Q: What does DFT (PBEsol) give for copper-site cadmium (Cd<sub>Cu</sub>) in CuMoO<sub>4</sub>-III (1 out of 4) (remark: not the ground state)?
A: The DOS near E<sub>F</sub> (about ±0.4 eV) is 0.148 states/eV per atom, the near-E<sub>F</sub> spin polarization is -7.90 %, the total magnetic moment per cell is 2.954 μB and the largest single-site spin moment (m<sub>max</sub>) is 0.589 μB.

Q: What does SCAN+rVV10 give for a neutral missing selenium atom (v<sub>Se</sub>) (5-fold site) in Co<sub>9</sub>Se<sub>8</sub> (#139) (34-atom supercell)?
A: The DOS near E<sub>F</sub> (about ±0.4 eV) is 0.411 states/eV per atom, the near-E<sub>F</sub> spin polarization is 32.85 %, the total magnetic moment per cell is 13.1 μB and the largest single-site spin moment (m<sub>max</sub>) is 1.408 μB.

Task: estimate the HSE12s+SOC result for BaCuBSe<sub>3</sub>(100) (#12) (film 5.1 angstroms in thickness).
Answer: E<sub>vac</sub> − E<sub>VBM</sub> 4.63 eV

Task: estimate the vdW-DF3-opt2 result for CaY<sub>3</sub>Bi<sub>4</sub>(010) (#13) (film 8.8 angstroms in thickness).
Answer: DOS near E<sub>F</sub> (about ±0.2 eV) 0.439 states/eV per atom

Q: What does r2SCAN+rVV10 give for Al substituting for Nb in rock-salt NbC (Fm-3m) (1 in 27)?
A: The DOS near E<sub>F</sub> (about ±0.4 eV) is 0.342 states/eV per atom.

Q: What does MGGAC give for a neutral F vacancy (next to 1 Ca, 8 F, 1 Na and 2 Y) in NaCaYF6 (P3) (27-atom cell)?
A: The total magnetic moment per cell is 1.008 μB and the largest single-site spin moment (m<sub>max</sub>) is 0.161 μB.

Q: What does sX-LDA give for indium-site phosphorus (P<sub>In</sub>) in wolframite-type InVO<sub>4</sub> (1 out of 4)?
A: The theoretical energy separation between the highest filled and lowest empty states is 2.564 eV, the total magnetic moment per cell is 2 μB and the largest single-site spin moment (m<sub>max</sub>) is 1.937 μB.

Q: What does HSE06 hybrid DFT give for a film, in (110) orientation, of Sc<sub>2</sub>HfGa (thickness: approx. 9 Å, indexing: ordered cell, substitution: Pb for outermost Ga)?
A: The theoretical band-gap energy is 0.00 eV.

Task: estimate the DFT (PBEsol) result for RuCo<sub>5</sub>Ni (#160) (remark: without LO-TO splitting).
Answer: ω<sub>max</sub>(Γ) 284 cm-1

Q: What does EAM (force field) give for CoPtCu<sub>4</sub>(10-10) (#164) (film 13.5 angstroms in thickness)?
A: The surface energy per unit area is 1.99 J/m^2.

Task: estimate the HSE06 hybrid DFT result for K<sub>2</sub>NiPbN<sub>6</sub>O<sub>12</sub> (#202).
Answer: a-axis length 10.68 Å
Measurements on K2NiPbN6O12 (Fm-3) find a = 10.57 Å (J2_1 or related cubic structure).

Q: What does r2SCAN+SOC give for a neutral titanium antisite on the tantalum site (Ti<sub>Ta</sub>) (next to 5 Si, 4 Ta and 6 Ti) in Ti<sub>5</sub>Ta<sub>5</sub>Si<sub>6</sub> (#38) (pure-element reservoirs, 32-atom supercell)?
A: The E<sub>f</sub> is -0.27 eV.

Q: What does PET-MAD-S 1.6 (machine-learned potential) give for La<sub>3</sub>Al<sub>3</sub>Si (#44)?
A: The lowest ω<sub>opt</sub>(Γ) (< 0 if imaginary) is 59.36 cm-1.

Task: estimate the DFT (PBEsol) result for VW(110) (#227) (film 8.7 angstroms in thickness).
Answer: surface energy per unit area 3.18 J/m^2

Q: What does HSE06 hybrid DFT give for a neutral Fe-on-Ga antisite in Mn2FeGaC (P4/mmm) (30-atom cell)?
A: The DOS near E<sub>F</sub> (about ±0.4 eV) is 0.254 states/eV per atom, the near-E<sub>F</sub> spin polarization is -25.23 %, the total magnetic moment per cell is 58.52 μB and the largest single-site spin moment (m<sub>max</sub>) is 3.465 μB.

Task: estimate the HSE06 hybrid DFT result for Pd<sub>4</sub>Cu<sub>3</sub>Sn<sub>2</sub>(001) (#12) (film 15.9 angstroms in thickness).
Answer: DOS near E<sub>F</sub> (about ±0.2 eV) 0.317 states/eV per atom